Calculated properties

r²SCAN predicts that the (001) surface of CaTi4SiN3 [P4/nmm] has a surface energy of 0.53 J/m².